Computed values

1. Pca2₁ Hf0.75Zr0.25O2 with 3.12% Si on the cation sites, relaxed lattice parameters and positions (zero stress), one Hf23Zr8SiO64 SQS, no configurational averaging: r²SCAN+rVV10 effective coordination number of Si 5.3, mean bond length of Si 1.815 Å, effective coordination number of Hf 6.6, mean bond length of Hf 2.124 Å, effective coordination number of Zr 6.7, mean bond length of Zr 2.142 Å